Computed values

formula	case	method	remark	oxygen-17 quadrupolar coupling C_Q [MHz]
amorphous Ga-Zn oxide (Ga:Zn = 1:2)	O atom (bonded to 1 Ga and 3 Zn; 3.25 Å from the defect) at an O vacancy (charge 0; the missing O was bonded to 3 Ga; nearest metals Ga at 1.4 Å, Ga at 1.7 Å, Ga at 2.4 Å, Zn at 3.4 Å and Zn at 3.7 Å)	HSE06 on r²SCAN geometries	such values missed their lab check; a learned potential made the glass; includes a lasting rearrangement of the glass	-2.01